carbon diselenide [Cmce, #64], under 1.5 GPa pressure by r2SCAN+D3(BJ) -> volume 25.2 Å³ per atom
Ag6SrF8 [R-3, #148], uniaxial strain ∥ [1-100]: -3% by r2SCAN (remark: doubtful) -> static permittivity 10.1
TiNbZr2Si4 [Pm, #6] by r2SCAN -> calculated band gap 0.00 eV
Be3HgSe3Te [P3m1, #156] by optB88-vdW+SOC -> density of states within about 0.2 eV of the Fermi level 0.361 states/eV per atom
NiAsTe [Pmn21, #31], using the NiAsSe cell parameters by PBEsol+DMFT -> largest lasting moment of a d shell in the paramagnet 0.062 μB, largest instantaneous moment of a d shell 0.995 μB, mass enhancement of the quasiparticles 1.124
RhCoTa10 [I4/mmm, #139] by PET-OMat-S (machine-learned potential) -> bulk modulus 197 GPa
Hf2SiAs3 [P-4m2] by r2SCAN -> density 9.319 g/cm³, mean distance to the nearest neighbour 2.696 Å, lattice constant a 3.645 Å, lattice constant c 8.180 Å, mean distance from the Si site to its 8 nearest neighbours 2.705 Å
BaCuInSn2 [Imm2] by PBEsol -> calculated band gap 0.00 eV